Computed values

Crystal; Symmetry; System; Functional; Remark; Result
MgO; Fm-3m; B on Mg's site next to a vacancy of O, charge +2, spin 1/2, about Cs symmetry, nucleus: Mg with 5 O at 2.03 to 2.21 Å, 3.05 Å from the atom with the most spin, mean of 2 alike; PBEsol on HSE06 geometries; -; "CQ(²⁵Mg) -6.29 MHz; N↑ − N↓ in the atom's Voronoi cell 0.140 electrons"
2H-aluminium nitride; -; complex formed by a carbon substitutional on nitrogen and a magnesium substitutional on aluminum, charge 0, spin 1, about Cs symmetry, nucleus: Mg with 3 N at 1.99 Å and 1 C at 2.24 Å, part of the defect, 2.24 Å from the atom with the most spin; PBEsol on HSE06 geometries; the ground state is unsure; "CQ(²⁵Mg) 17.8 MHz; N↑ − N↓ in the atom's Voronoi cell 0.061 electrons"
cubic diamond (carbon); -; complex formed by a substitutional magnesium impurity and interstitial hydrogen, charge +1, spin 1, about C3v symmetry, nucleus: Mg with 1 H at 1.58 Å and 10 C at 1.82 to 2.59 Å, part of the defect, 1.82 Å from the atom with the most spin; DD-PBE0 on HSE06 geometries; -; "CQ(²⁵Mg) 15.1 MHz; N↑ − N↓ in the atom's Voronoi cell 0.099 electrons"
low quartz (silicon(IV) oxide); -; complex formed by a gallium substitutional on silicon and a magnesium substitutional on silicon, charge 0, spin 1/2, about C1 symmetry, nucleus: Mg with 4 O at 1.83 to 2.27 Å, part of the defect, 2.13 Å from the atom with the most spin; HSE06 hybrid DFT; -; "CQ(²⁵Mg) -24.2 MHz; EFG asymmetry parameter η 0.24; N↑ − N↓ in the atom's Voronoi cell -0.002 electrons; PAW-sphere s spin population of the atom -0.001 electrons; Np↑ − Np↓ in the atom's PAW sphere -0.001 electrons"